Ag4Pt2Zn (space group I4/mmm); DFT-r2SCAN; theoretical density: 13.13 g cm⁻³; signed distance to the hull of all other phases (positive above): 5 meV per atom; E_coh per atom: 3.66 eV per atom; density of states at the Fermi level: 0.28 per eV per atom